Formula, Space group, Theory, Average effective mass of holes with the HSE06 hybrid functional [m0]
TlBSe3, Cc, "HSE06 with spin-orbit coupling where it matters, averaged at 300 K, over all directions", 1.06
ZnInPSe, R3m, "HSE06 with spin-orbit coupling where it matters, averaged at 300 K, over all directions", 0.51